{"formula": "In3S4", "sg": "Fd-3m", "case": "+1% uniaxial strain parallel to [001]", "xc": "r²SCAN", "average DOS within approximately ±0.4 eV of the Fermi level [states/eV per atom]": 0.330, "strain energy Es [meV atom⁻¹]": 0.225, "σ (uniaxial, tension positive) [GPa]": 0.302}
{"formula": "InNi2Ce", "sg": "Fm-3m", "case": "same cell size and shape as CeAu2In", "xc": "GGA-PBEsol", "average distance from each atom to its closest neighbor [angstrom]": 3.032, "average nearest-neighbor distance at the 8-coordinate Ni site [angstrom]": 3.032}
{"formula": "PtCoTi2Si2", "sg": "R3m", "case": "same cell size and shape as Ti2CoNiSi2", "xc": "vdW-DF-cx", "average DOS within approximately ±0.2 eV of the Fermi level [states/eV per atom]": 0.567}
{"formula": "SnSc8P6", "sg": "R-3", "case": "pressure: 1.5 GPa", "xc": "HSE", "atomic volume [Å^3/atom]": 21}
{"formula": "Fe7Nb6", "sg": "R-3m", "xc": "r²SCAN", "average DOS within approximately ±0.4 eV of the Fermi level [states/eV per atom]": 0.923, "spin polarization around the Fermi energy [%]": 5.73, "largest atomic spin magnetic moment [Bohr magnetons]": 2.398}
{"formula": "ordered HfSe1.75Te0.25", "sg": "P3m1", "case": "(0001) biaxial strain, ε = -1.5%", "xc": "HSE06+D3(BJ)", "average DOS within approximately ±0.4 eV of the Fermi level [states/eV per atom]": 0.125}
{"formula": "BaTiO3", "sg": "Amm2", "expt.": "BaTiO3 (P4mm): band gap = 3.1 eV (single crystal)", "xc": "DD-r²SCANH", "calculated E_gap [eV]": 4.0}
{"formula": "Co6Ir3MoNb2", "sg": "Pmmm", "case": "(001) biaxial strain, ε = +1.2%", "xc": "GGA-PBEsol", "average DOS within approximately ±0.4 eV of the Fermi level [states/eV per atom]": 0.866, "spin polarization around the Fermi energy [%]": -2.30, "largest atomic spin magnetic moment [Bohr magnetons]": 0.167, "strain energy Es [meV atom⁻¹]": 5.072, "average in-plane normal stress (+ tensile, − compressive) [GPa]": 5.346}
{"formula": "GaBiTe3", "sg": "R3m", "xc": "r²SCAN", "atomic volume [Å^3/atom]": 30}
{"formula": "CaIr2Pb7", "sg": "I4/mmm", "case": "on the lattice of CaIr2In7", "xc": "GGA-PBEsol", "bulk modulus [GPa]": 132}
{"formula": "Zr5HfC3N3", "sg": "Cm", "xc": "r²SCAN", "shortest bond length from C to its first coordination sphere [angstrom]": 2.290, "longest C–X distance (X = first-shell neighbor) [angstrom]": 2.347}
{"formula": "Zn3MgSeTe3", "sg": "P3m1", "xc": "PET-MAD-S 1.6 (machine-learned potential)", "remark": "without LO-TO splitting", "top zone-centre optical mode [cm-1]": 301}